Simulation summary

At the r²SCAN level, Al1 Ca1 La1 O6 Ti1 (#146) shows a theoretical E_g of 3.57 eV.
At the HSE06 level, In2 Li3 Pt2 Y1 (#160) shows a theoretical E_g of 0.00 eV.
At the HSE06 level, Au3 S4 Ta1 (#215) shows a theoretical E_g of 1.32 eV.
According to G0W0 with spin-orbit coupling, Na2ScInS4 (P2/m) has a theoretical E_g of 2.95 eV.
According to HSE06, Cl13 K1 Nb3 Y1 (#143) has a theoretical E_g of 1.82 eV.
According to HSE06, TbMgAlTe4 (Pnma) (remark: 4f levels left out) has a theoretical E_g of 1.85 eV.
At the r²SCAN level, Nb5 O9 Sr2 (#123) shows a theoretical E_g of 0.00 eV.
At the PBEsol level, Ga2 Ge2 O7 (#227) shows a theoretical E_g of 1.07 eV.
According to r2SCANh, Al2 N3 Y1 (#36) has a theoretical E_g of 3.32 eV.
At the HSE06 level, Cd1 S2 Zn1 (#115) shows a theoretical E_g of 2.52 eV.
At the r2SCAN+D4 level, As1 O11 Se1 U1 V1 (#2) shows a theoretical E_g of 1.94 eV.
At the HSE06 level, N3 Sc1 W1 (#161) shows a theoretical E_g of 2.50 eV.
At the r2SCAN+rVV10 level, As1 B2 P1 (#33) shows a theoretical E_g of 1.29 eV.
According to HSE06, As2 Na2 Pt1 (#63) has a theoretical E_g of 0.00 eV.
According to r2SCANh, Mo1 O40 Po1 Ta7 V7 (#8) has a theoretical E_g of 3.24 eV.
According to r2SCAN+rVV10, wurtzite lithium bromide (#186) has a theoretical E_g of 5.59 eV. When LiBr (NaCl structure, Fm-3m) is measured, the band gap is 7.6 eV.